Formula	Space group	System	Theory	Result
CH6BF4N3	R3m	3 GPa	r²SCAN	electron effective mass 2.09 m_e
Cu3Ni6Ru4Co2	C2/m	-	GGA-PBEsol	lattice constant a 4.420 Å; lattice constant b 7.667 Å; lattice constant c 10.14 Å; density 10.29 g/cm³; mean distance to the nearest neighbour 2.494 Å; β of the conventional cell 90.14 °